{"compound": "WVCN", "space_group": "Pmm2", "method": "MS2", "remark": "doubtful: it includes the strain energy of another functional's geometry", "ΔE_f [eV per atom]": -0.59}
{"compound": "Ti₂SrPbO₆", "space_group": "P4/mmm", "method": "PBE", "atomic volume [Å^3/atom]": 12.4}
{"compound": "theta-aluminum oxide", "space_group": "C2/m", "system": "(001) plane strained biaxially by +3%, remaining dimensions unchanged", "method": "HSE06@PBE", "calculated bandgap [eV]": 5.96, "experiment": "unstrained Al2O3 (θ, C2/m): band gap = 7.4 eV"}
{"compound": "ZnGeCl₆", "space_group": "R-3", "method": "PBE", "atomic volume [Å^3/atom]": 22.7}
{"compound": "CuAu-I Ga₀.₅Al₀.₅As", "system": "uniaxial [001] strain of -1%", "method": "LDA", "wavenumber of the lowest-lying optical phonon at the Brillouin zone centre (negative if imaginary) [cm^-1]": 84.09}
{"compound": "NaCuInGaO4", "space_group": "P3m1", "method": "PBE", "crystal density [g/cm3]": 5.131, "average nearest-neighbor distance [Å]": 2.018, "unit-cell parameter a [Å]": 3.200, "lattice parameter c [Å]": 12.23, "mean distance d_avg of the 2 nearest atoms from the Na site [Å]": 2.126}
{"compound": "TaZrC₂", "space_group": "P-3m1", "method": "PW91", "N(E) within ~0.4 eV of E_F [states/eV per atom]": 0.257}
{"compound": "ordered Sc₀.₅In₀.₅N", "space_group": "C2/m", "method": "LDA", "ΔE_f [eV per atom]": -1.16}
{"compound": "Sc₂Zn₂CdO₆", "space_group": "R3m", "method": "PBEsol", "ΔE_f [eV per atom]": -2.30}
{"compound": "wurtzite ZnSe", "space_group": "P63mc", "system": "-2% biaxial strain in the (0001) plane", "method": "PBE", "wavenumber of the lowest-lying optical phonon at the Brillouin zone centre (negative if imaginary) [cm^-1]": 54.18}
{"compound": "ordered KTa₀.₅Nb₀.₅O₃", "space_group": "R3m", "system": "biaxially strained by +4.5% in the (0001) plane", "method": "PW91", "atomic volume [Å^3/atom]": 14.2}
{"compound": "TiHfLaNaO₆", "space_group": "F-43m", "method": "SevenNet-l3i5 (machine-learned potential)", "ΔE_f [eV per atom]": -3.09}